HISS run on CdSbP (C2) finished: electron effective mass = 0.23 m_e
hybrid DFT (HSE06) run on Sn2Si5C (I-4) finished: electron effective mass = 0.24 m_e
DFT (r2SCAN) run on VLi2KO4 (I-42m) finished: electron effective mass = 4.75 m_e
DFT (r2SCAN) run on Mg2SiGeO6 (C2/m) finished: electron effective mass = 0.38 m_e
DFT (LDA) run on PtBaTeO6 (P312) finished: electron effective mass = 1.37 m_e
DFT (r2SCAN) run on Ir3Mn3Zr3SiGe2 (Imm2) (remark: doubtful) finished: electron effective mass = 1.48 m_e
vdW-DF-C09 run on CdLiCsO2 (C2/m) finished: electron effective mass = 0.33 m_e
DFT (PBEsol) run on TiBa6O8 (Fm-3m) (remark: doubtful: two programs disagree under PBEsol) finished: electron effective mass = 0.63 m_e
DFT (r2SCAN) run on Mg2Pb3GeSn2Se8 (C2/m) finished: electron effective mass = 0.15 m_e
optB88-vdW run on MgCa2TeS2 (Immm) (remark: doubtful) finished: electron effective mass = 0.47 m_e
r2SCAN+D3(BJ) run on Sn6Se11S (Cm) (remark: doubtful) finished: electron effective mass = 0.36 m_e
DFT (PBEsol) run on alpha-Zn3BPO7 finished: electron effective mass = 0.43 m_e
DFT (PBEsol) run on ScNa2SbSe4 (P2/m) (remark: doubtful) finished: electron effective mass = 0.21 m_e
DFT (LDA) run on BiNbO4 (Cmc21) finished: electron effective mass = 0.82 m_e
DFT (PBEsol) run on InPO4 (I-4) finished: electron effective mass = 0.62 m_e
HISS run on Ga3InBP5 (R3m) finished: electron effective mass = 0.23 m_e